First-principles data

Calculations on ZnMg2O3 in #164 (+0.5% (11-20) biaxial strain) with SCAN yield a conduction-band effective mass of 0.33 m_e.
With TPSS, we obtain for TaNbV2O10 in Pm a conduction-band effective mass of 0.77 m_e.
Calculations on Al3Ga2InN6 in #8 (uniaxially strained by +1% along [001], zero transverse strain) with PBEsol yield a conduction-band effective mass of 0.22 m_e.
With revTPSS, we obtain for magnesium monosulfide in #186 a conduction-band effective mass of 0.26 m_e.
With r2SCAN, we obtain for CaZnNI in R3m a conduction-band effective mass of 0.18 m_e.
With PBEsol, we obtain for HfSi3O8 in #5 (at the lattice parameters of GeSi3O8) a conduction-band effective mass of 0.55 m_e.
Calculations on Cu3ScSe3 in #148 (-1.5% (0001) biaxial strain) with r2SCAN (remark: doubtful) yield a conduction-band effective mass of 0.34 m_e.
With PBEsol, we obtain for MnVSr3O8 in #160 (ε_biax = +3% in the (0001) plane, all other strains zero) a conduction-band effective mass of 1.88 m_e.
Calculations on LaLuAl2O6 in P-3m1 with PBE yield a conduction-band effective mass of 0.38 m_e.
With r2SCAN, we obtain for ZrSiO4 in P-6m2 a conduction-band effective mass of 0.67 m_e.
Calculations on ordered Ge1.5Sn1.5N4 in #9 with PBE yield a conduction-band effective mass of 0.16 m_e.
Calculations on HfSnPb2O6 in #160 (uniaxial strain ∥ [11-20]: -3%) with PBE yield a conduction-band effective mass of 0.35 m_e.
With PBEsol, we obtain for GaYN2 in #166 a conduction-band effective mass of 0.40 m_e.
Calculations on In2GeSnO7 in #8 with r2SCAN yield a conduction-band effective mass of 0.24 m_e.
With PBE, we obtain for AlGaBN3 in #156 (at a pressure of 4.5 GPa) a conduction-band effective mass of 0.38 m_e.
With r2SCAN, we obtain for calcium wolframate in #88 (at a pressure of 6 GPa) a conduction-band effective mass of 3.75 m_e.
With PBEsol+D3, we obtain for SnMgO2 in #99 (at the lattice parameters of CdSnO2) a conduction-band effective mass of 0.52 m_e.
With PBEsol, we obtain for InGa6AlN8 in Cm (+1.5% uniaxial strain along [100]) a conduction-band effective mass of 0.16 m_e.
Calculations on ordered Hf0.75Ti0.25O2 in #21 (ε_biax = +2% in the (001) plane, all other strains zero) with PBE (remark: doubtful) yield a conduction-band effective mass of 1.12 m_e.
With LAK, we obtain for TiZrCa2O6 in #225 (at the lattice parameters of Sr2ZrTiO6) a conduction-band effective mass of 0.70 m_e.
Calculations on K3Cl2Br in #164 (+2% (0001) biaxial strain) with SCAN yield a conduction-band effective mass of 0.39 m_e.
With PBEsol, we obtain for GaInSc2O6 in #146 (uniaxial strain ∥ [11-20]: -2.4%) a conduction-band effective mass of 0.38 m_e.
Calculations on a 2D sheet of lead monoselenide (+0.5% in-plane uniaxial strain perpendicular to the shortest lattice vector) with PBEsol yield a conduction-band effective mass of 0.12 m_e.
With LDA, we obtain for Ge4SSe3 in Pm (at 3 GPa) a conduction-band effective mass of 0.17 m_e.